Computed values

formula	symmetry	functional	remark	total magnetic moment per atom [Bohr magnetons per atom]
cubic Os1 Ti1 V6	Pm-3, cubic	r²SCAN	-	0.0
CuP2O6	C2/c	r²SCAN	the magnetic order is undecided	0.1
K3CoO3Br	P63/m	r2SCAN+U+rVV10	the magnetic order is undecided	0.1
tetragonal Mn1 Te2	I4_1/amd, tetragonal	r²SCAN	-	1.1